DFT results

reduced-density amorphous InGaZnO4 (ρ = 5.53 g cm⁻³), Zn atom (neighbours O at 1.91, 1.97, 1.97 and 2.07 Å; nearest metal In at 2.93 Å; 2.52 Å from the defect) at interstitial H (charge +1; as a hydroxyl; nearest metals Zn at 2.5 Å, Ga at 2.7 Å, In at 2.8 Å, Zn at 2.9 Å and Zn at 3.0 Å) by LAK ΔSCF on r²SCAN geometries (remark: not checked against measurements; a learned potential made the glass; without the cell's charged background, about 0.2 eV higher per unit of positive charge) -> core-level Zn 2p binding-energy shift (relative to its element's mean in the defect-free film) 0.40 eV
amorphous InZnO_x (In/Zn = 1/3), Zn atom (with a share of the trapped electrons; neighbours O at 2.01, 2.05 and 2.05 Å; nearest metal Zn at 2.45 Å; 4.82 Å from the defect) at interstitial H (charge -1; as a hydroxyl; nearest metals Zn at 2.3 Å, Zn at 2.5 Å, Zn at 2.6 Å, In at 2.7 Å and Zn at 3.0 Å) by HSE06 ΔSCF on r²SCAN geometries (remark: not checked against measurements; a learned potential made the glass; it may ionize in a larger cell; metals trap two of the electrons, and in HSE06 such forms are almost never as stable as charge +1; without the cell's charged background, about 0.2 eV higher per unit of positive charge) -> core-level Zn 2p binding-energy shift (relative to its element's mean in the defect-free film) -0.61 eV